PdCuIn4 [I422] by GGA-PBEsol → calculated band gap 0.00 eV
NaCuBrI(11-20) surface [P3m1], 8.7-Å-thick slab by HSE → calculated band gap 3.37 eV
K2CN2(100) surface [C2/m], 8.1-Å-thick slab by HSE → calculated band gap 2.68 eV
FeCo6Ga3(010) surface [P21/m], 4.0-Å-thick slab by HSE → calculated band gap 0.00 eV
Cs2ThI6(10-10) surface [P-3m1], 21.7-Å-thick slab by HSE → calculated band gap 4.13 eV
KGeO6I(11-20) surface [P312], 5.0-Å-thick slab by r²SCAN → calculated band gap 1.76 eV
Hg3STe2 [Imm2], (100) surface, 4.5 Å film by HSE → calculated band gap 2.02 eV
NaCd4As3(11-20) surface [R-3m], 4.4-Å-thick slab by r²SCAN → calculated band gap 0.91 eV